Compound; Space group; Theory; Remark; Alloy formation enthalpy from the R-3m parent compounds MgCN2 and BaCN2 [meV/atom]
BaMgC2N4; P2/m; PET-OMAD-S (machine-learned potential); doubtful: the cell and its end members may not have kept one structure; 88.15